DFT results

| compound | space group | system | theory | remark | CQ(¹⁴N) [MHz] |
|---|---|---|---|---|---|
| wurtzite GaN | P63mc | complex of Al incorporated on the Ga sublattice and F incorporated on the N sublattice, charge +1, spin 1/2, about Cs symmetry, nucleus: N with 4 Ga at 1.94 to 1.95 Å, 1.94 Å from the atom with the most spin, mean of 2 alike | DD-PBE0 on HSE06 geometries | this charge is never the stable one; the sign means little, as η is near 1 | 0.20 |
| BN | F-43m | Mn incorporated on the B sublattice, charge +1, spin 1/2, about D2d symmetry, nucleus: N with 3 B at 1.55 to 1.57 Å and 1 Mn at 1.75 Å, 1.75 Å from the atom with the most spin, mean of 4 alike | r2SCAN on HSE06 geometries | the sign means little, as η is near 1 | -0.20 |